Calculated properties

We ran DFT-HSE06 on Sn2HgSe2Te (P3m1, No. 156) and found that its DOS near E_F (about ±0.2 eV) is 0.169 states/eV per atom.
When MoW2Al3 (P2/m, No. 10) is calculated with r2SCAN+SOC, the DOS near E_F (about ±0.2 eV) is 0.536 states/eV per atom.
When Ag2SrO2 (P-3m1, No. 164) is calculated with SCAN, the DOS near E_F (about ±0.2 eV) is 0.405 states/eV per atom.
We ran DFT-HSE06 on Ag2LaGeSi (I4mm, No. 107) (+2.4% biaxial strain parallel to (001)) and found that its DOS near E_F (about ±0.2 eV) is 0.234 states/eV per atom, its E_strain is 11.00 meV/atom and its average in-plane stress (tensile positive) is 3.034 GPa.
We ran AM05 on NiMnCo2B2 (Fmm2, No. 42) and found that its DOS near E_F (about ±0.2 eV) is 0.994 states/eV per atom, its spin polarisation near the Fermi level is -38.36 % and its highest spin magnetic moment among all atomic sites is 2.446 μB.
When B2 MgLa (Pm-3m) is calculated with DFT-HSE06, the DOS near E_F (about ±0.2 eV) is 0.883 states/eV per atom and the ⟨v_F⟩ is 3.924 10⁵ m/s.
When GeRu2O6 (P-31m) is calculated with DFT (LDA), the DOS near E_F (about ±0.2 eV) is 0.773 states/eV per atom, the highest spin magnetic moment among all atomic sites is 0.000 μB and the spin polarisation near the Fermi level is 3.22 %.
We ran r2SCAN+rVV10 on Ni2AuCa2 (Immm, No. 71) (lattice fixed to that of Ca2RhNi2) and found that its DOS near E_F (about ±0.2 eV) is 0.526 states/eV per atom.
When PbCdAsSb (Cc, No. 9) is calculated with r2SCAN+rVV10, the DOS near E_F (about ±0.2 eV) is 0.062 states/eV per atom.
When ZrAl3-type InPd3 (I4/mmm, No. 139) (-1% uniaxial strain parallel to [001]) is calculated with DFT-PBEsol, the DOS near E_F (about ±0.2 eV) is 0.474 states/eV per atom, the E_strain is 0.320 meV/atom and the axial stress under uniaxial loading (tensile positive) is -0.679 GPa.
When Pt2BaAs (I-42d, No. 122) (-3% uniaxial strain parallel to [110]) is calculated with DFT-r2SCAN (remark: doubtful), the DOS near E_F (about ±0.2 eV) is 0.271 states/eV per atom.
When zirconium disilicide (Cmmm, No. 65) is calculated with DFT-PBEsol, the DOS near E_F (about ±0.2 eV) is 0.318 states/eV per atom, the ħω_p (directional average) is 3.608 eV, the ⟨ρλ⟩ (orientational average) is 21.83 10⁻¹⁶ Ω m² and the energy difference ΔE with respect to the Cmcm phase is 101.9 meV/atom.